First-principles data

Crystal & Symmetry & Case & Method & W$_{ad}$ on Al(111) (MLIP energies and geometry, not DFT-relaxed) [J m⁻²] & Wetting ratio W$_{ad}$/2γ with Al(111) (ML potential at its own optimized geometry, not DFT-optimized) & Interface energy with Al(111) from a machine-learned potential (structure relaxed with that potential, not DFT) [J m⁻²] \\
\hline
YMg2In3 & Cmmm & partner: Al(111) & a learned potential, on a structure that it relaxed and DFT didn't & 1.63 & 0.76 & 0.36 \\